Calculated properties

r²SCAN+rVV10 gives the etch step (*O)3Si(OH) + HCl(g) → (*O)3SiCl + H2O(g) (HCl replacing OH) on OH-covered amorphous SiO$_{2}$ (4.1 nm⁻²) (starting geometry around one Si atom: Si-O bonds of 1.60, 1.63, 1.64 and 1.64 Å, in a cell of 1.45 nm²) (remark: one patch of a glass that a learned potential made; one site of one small amorphous model; the surface is metastable, as it has a lower form) a ΔZPE of activation from the adsorbed state of 0.06 eV, a zero-point correction to the apparent activation barrier, measured from the separated reactants of 0.11 eV, a ZPE contribution to the adsorption energy of the unreacted adsorbed state of 0.05 eV and a zero-point correction to ΔE$_{r}$, non-interacting reactants to non-interacting products of 0.04 eV.
r²SCAN+rVV10 predicts that the etch step (*Si)3SiBr + H2O(g) → (*Si)2SiBr(OH) + *SiH (H2O breaking the Si-Si back bond) on bromine-terminated silicon (111) with one Si-Br bond per top-layer atom (periodic slab with a lateral area of 1.15 nm²) has a ZPE correction to E$_{a}$ (adsorbed state → TS) of -0.05 eV, a ZPE(TS) − ZPE(separated reactants) of -0.04 eV, a ZPE(adsorbed reactant state) − ZPE(separated reactants) of 0.01 eV and a ZPE correction to the reaction energy (separated reactants → product) of 0.00 eV.
r²SCAN+rVV10 predicts that the reaction SiHCl3(g) → SiHCl2* + Cl* (dissociative adsorption) at the two atoms of one dimer (bare Si and bare Si) on Si(001) 2×1 surface, H-terminated away from the reaction site, with one Ge atom immediately beneath the site (2.36 nm² slab cell) has a zero-point vibrational energy (ZPVE) correction to the barrier height, measured from the adsorbed state of -0.01 eV, a ΔZPE of the transition state relative to the separated reactants of 0.00 eV, a change in the pre-reaction adsorption energy on including ZPE of 0.01 eV and a zero-point energy correction to the reaction energy from the separated reactants to the product of 0.03 eV.